Ge5Si9 [Imm2] (under +1.12% shear between [100] and [001]) was studied in Tersoff (force field), where its E_strain equals 0.564 meV/atom and its tangential stress equals 0.772 GPa.
Within r2SCAN+D3(BJ), Al2B4N5P [P3m1] is found to have a directional harmonic mean hole mass ⟨1/m_h*⟩⁻¹ of 0.230 mₑ.
Within GGA-PBE, Hf2Ti7 [Amm2] is found to have a mean atomic volume of 18 Å3/atom.
Within vdW-DF2, hcp Zn [P63/mmc] is found to have a ρ_0λ within the basal plane of 9.012 10⁻¹⁶ Ω m² and a product of resistivity and electron mean free path along the c direction of 8.127 10⁻¹⁶ Ω m².